First-principles data

Crystal  Space group  Case  Functional  Remark  Result
clean MgO(100) surface  -  etch step SF4(g) → F (on 1 Mg) + SF3 (on 2 Mg and 1 O), with the surface's Mg-O parted (SF4 breaking its S-F bond), supercell cross-section 1.41 nm²  r²SCAN+rVV10  the saddle covers only a later part of the step; charges from the smooth valence density  Bader charge of the reacting Mg atom at the transition state 1.68 e; Bader charge of the reacting O atom at the transition state -1.37 e; Bader charge of the reacting S atom at the transition state 2.33 e; Bader charge of the reacting F atom at the transition state -0.83 e
polar orthorhombic (Pca21) Hf0.5Zr0.5O2 with Sr on 3.12% of the cation sites and compensating vacancies on 1.56% of the O sites  -  (001) film at +1% biaxial strain, one quasi-random Zr16Hf15SrO63 cell, uniform polarization reversal with the polar and spacer layers swapping roles  r²SCAN+rVV10  not checked against measurements  switching barrier Eb 36.2 meV per formula unit; energy of the switched state referenced to the as-built state, dopants staying on the same sites 16.3 meV per formula unit; switched charge density along c divided by two (Ps) 45.8 μC/cm²
HfZrO4  Pc  La(Zr)–Al(Zr) center, polar orthorhombic phase, Hf and Zr in alternate (001) planes, charge -1, spin 1/2, about C1 symmetry, nucleus: Hf with 7 O at 2.05 to 2.30 Å, 2.14 Å from the atom with the most spin  PBEsol on HSE06 geometries  this charge is never the stable one  ∫(ρ↑ − ρ↓) dV over the atom's Voronoi cell 0.006 electrons
baddeleyite-type HfO2  -  Sn(Hf)–S(O) center, charge +4, at a 3-fold site of O, C1 symmetry, local vibrational mode: the 2nd highest of 2, mainly a stretch of O-S  HSE06 at r²SCAN's lattice  its lab check passed, but had no case like this  harmonic frequency ω 915 cm-1
rutile (TiO2)  -  Fe(Ti), N↑ − N↓ equivalent to 4 μB at q = +2 and 3 μB at q = +1  HISS  one charge is never the lowest (negative U); the spin is unsure; a lower electronic state was found; depends on the cell's size; such values missed their lab check  vertical optical emission energy, conduction band to defect, charge +2 before capture 2.11 eV
bixbyite-type In2O3(111), hydroxylated, with a bridging OH density of 3.4 nm⁻²  -  reaction O-InMe2* + N2O → O-InMe(OMe)* + N2 (oxidant's insertion; following O-H* + InMe3 → O-InMe2* + CH4; the grafted In is bonded to one O and one OH of the surface), slab area 1.78 nm² per cell  rev-vdW-DF2//r²SCAN+rVV10  not checked against measurements  reactant adsorption energy (negative if bound) -0.28 eV; overall reaction energy ΔE (isolated reactants → isolated products) -2.45 eV; energy of the adsorbed products relative to the separated reactants, prior to desorption -2.57 eV; desorption energy of the gas-phase product 0.12 eV
amorphous In-Zn-O with In:Zn = 1:1  -  O atom (bonded to 2 In and 2 Zn at 1.94 to 2.21 Å), no defects, quench #6  r²SCAN with semicore states  such values missed their lab check; a learned potential made the glass  nuclear quadrupole coupling constant C_Q of ¹⁷O -1.51 MHz
C in place of O in the a-HfO2 stack between TiN(001) electrodes  -  in amorphous HfO2, 8.3 Å from the outermost electrode layer at interface 1, site with 3 Hf nearest neighbours, areal density 8.6×10¹³ cm⁻²  r²SCAN  one site in one model; includes a wider rearrangement of the stack; a lone defect's would differ; not checked against measurements  E_form at the electrode EF vs. graphite and molecular O2 6.06 eV
GaP  -  Hf(Ga), charge -1, spin 1, about C3v symmetry, nucleus: Ga with 4 P at 2.35 to 2.36 Å, 7.73 Å from the atom with the most spin, mean of 6 alike  HSE  rough, as it's sensitive to the k-mesh; the isotropic part lacks core polarization  A_iso(⁶⁹Ga) 10.3 MHz; dipolar hyperfine coupling T(⁶⁹Ga) (A∥ = A_iso + 2T) 0.36 MHz
reaction Hf(MeCp)(CH3)* → Hf(CH3)* + (MeCp)* on Si-terminated HfSi(210) (axes b < c < a)  -  -  harmonic transition-state theory on rev-vdW-DF2  this method missed its lab check on barriers  log₁₀ of the forward rate constant kf (s⁻¹) at 200 °C -10.2; log₁₀ of the forward rate constant kf (s⁻¹) at 300 °C -6.2; log₁₀ of the forward rate constant kf (s⁻¹) at 400 °C -3.3; log10 kb (s⁻¹ per site, unit coverages) at 300 °C 6.2
a single Sb adatom on Zr(0001)  -  -  r²SCAN+rVV10  not checked against measurements; the slab's magnetism may be an artefact  E_ads (vs. isolated atom, negative = bound) -4.632 eV
cubic Ga3AlP4  P-43m  B(Al), alloy with an ordered atomic arrangement  r²SCAN with HSE06 band edges  -  only stable charge state q 0.00 e
first transition state for Si-N bond cleavage in the silicon nitride cluster model Si(NH2)3-NH2 by HF in water  -  4 further explicit waters, etchant at 1 mol/L, associative path; at this point: Si-F forms  ωB97M-V/SMD//B3LYP-D4  -  Wiberg bond index of the Si–N bond to the leaving group 0.53; IAO-derived charge of the silicon center 1.75 e; IAO partial charge of the leaving nitrogen atom -0.78 e; Wiberg bond index (WBI) for the incipient Si–F bond 0.17
Si  -  Te(Si)–Au(Si) center, charge 0, spin 1/2, about Cs symmetry, nucleus: Si with 3 Si at 2.32 Å and 1 Au at 2.35 Å, 2.35 Å from the atom with the most spin  HSE  rough, as it's sensitive to the k-mesh; the isotropic part lacks core polarization  isotropic ²⁹Si hyperfine parameter A_iso 21.6 MHz; anisotropic HF interaction constant b for ²⁹Si (defined by A∥ = a + 2b) 0.68 MHz
the gas-phase ligand exchange Ni(CH2CHCH2)2 + SiH3N(CH3)2 → Ni(CH2CHCH2)(N(CH3)2) + SiH3CH2CHCH2  -  -  PBE0-D3(BJ)//ωB97X-D3(BJ) (ωB97X-V for some structures)  not checked against measurements  heat of reaction ΔH at 298 K 109.5 kJ/mol
AlSb  -  Ir(Al)  DD-RSH-CAM  -  ZPL energy for hole capture by the -1 charge state 0.95 eV; reorganisation energy λ for hole capture by a centre of charge -1 0.16 eV; mean energy of the phonons coupled to hole capture by a centre of charge -1 27 meV; Huang–Rhys factor S (lower bound, hole capture, q = -1) 6.1; classical energy barrier for hole capture by multiphonon emission at charge -1 0.93 eV; Eem (radiative h⁺ capture, initial charge -1) 0.78 eV
amorphous In-Zn oxide (In:Zn = 2:1)  -  In atom (bonded to 5 O; 3.70 Å from the defect) at an O vacancy (charge +2; the missing O was bonded to 3 In and 1 Zn; nearest metals In at 2.3 Å, In at 2.3 Å, In at 2.6 Å, Zn at 2.7 Å and In at 3.3 Å)  r²SCAN  such values missed their lab check, which had only other elements; a learned potential made the glass; includes a lasting rearrangement of the glass  indium-115 quadrupolar coupling C_Q 199 MHz; EFG tensor asymmetry 0.31
amorphous SiO2 with 4.1 F/nm²  -  etch step (*O)SiF3 + H(g) → *OH + SiF3(g) (H• breaking the last Si-O back bond, from the O side; once the site has reacted with 2 HF), Si site, starting bonds (Å): F 1.56, F 1.57, F 1.57, O 1.60, cell 1.45 nm²  r²SCAN+rVV10  one patch of a glass that a learned potential made; one site of one small amorphous model; the surface is metastable, as it has a lower form  ZPE contribution to the adsorption energy of the unreacted adsorbed state 0.03 eV; ΔE_ZPE for the reaction, from isolated reactants to isolated products 0.21 eV
amorphous In-Zn-O with In:Zn = 1:2  -  O atom (bonded to 2 In and 2 Zn; to 2 In and 3 Zn without the defect; 2.95 Å from the defect) at interstitial H (charge +1; as a hydroxyl; nearest metals Zn at 2.2 Å, In at 2.5 Å, In at 2.7 Å, Zn at 2.8 Å and Zn at 2.9 Å)  HSE06 on r²SCAN geometries  such values missed their lab check; a learned potential made the glass  nuclear quadrupole coupling constant C_Q of ¹⁷O 3.31 MHz
short-circuited Pt/KNbO3/Pt heterostructure (tetragonal P4mm film, all layers (001)-oriented)  -  16 cation planes thick, ending in NbO2 below and KO above, fcc Pt strained to fit the film, abrupt single-domain model, polarized toward the top interface, planes counted from the interface that the polarization points away from  r²SCAN+rVV10  not checked against measurements  avg. cation Bader charge, cation plane no. 1 2.65 e; avg. cation Bader charge, cation plane no. 2 0.84 e; avg. cation Bader charge, cation plane no. 3 2.84 e; avg. cation Bader charge, cation plane no. 4 0.83 e; avg. cation Bader charge, cation plane no. 5 2.84 e; avg. cation Bader charge, cation plane no. 6 0.83 e
gaseous GaCl2(iPr-amd)  -  name: dichloro(N,N'-diisopropylacetamidinato)gallium  binary-encounter-Bethe (BEB) theory on G0W0 levels//ωB97X-D3(BJ)  not checked against measurements  10 eV total electron ionisation (EI) cross-section 0.194 Å²; 12 eV total electron ionisation (EI) cross-section 1.05 Å²; 15 eV total electron ionisation (EI) cross-section 4.68 Å²; 20 eV total electron ionisation (EI) cross-section 12.7 Å²; 30 eV total electron ionisation (EI) cross-section 24.1 Å²; 50 eV total electron ionisation (EI) cross-section 33.5 Å²
H migration toward the surface in the N-terminated ε-phase TaN(10-11) slab  -  H_sub → H_ads at 1.2 atoms nm⁻², minimum-energy sites, subsurface site taken within the first 2.15 Å  BEEF-vdW on rescaled rev-vdW-DF2 geometries  not checked against measurements  energy barrier for the entire pathway, neglecting zero-point vibrational energy 0.02 eV
hydroxylated α-Al2O3(0001), with 15.3 bridging OH per nm²  -  reaction O-AlMe(OiPr)* + O3 → O-AlMe(OCMe2-OOOH)* (oxidant's insertion; following O-H* + AlMe2(OiPr) → O-AlMe(OiPr)* + CH4; the grafted Al is bonded to one O and one OH of the surface), 1.37 nm² cell  rev-vdW-DF2//r²SCAN+rVV10  not checked against measurements  energy of the product relative to the separated reactants -2.23 eV; reaction energy for the lowest-energy site found, from separated reactants to product -2.38 eV
β-Si3N4  P6_3/m  Tc(Si), N↑ − N↓ equivalent to 1 μB at q = +2 and 2 μB at q = +1  DD-r²SCAN  such values missed their lab check  luminescence band width at 0 K for capture of an electron by the defect with charge +2 0.54 eV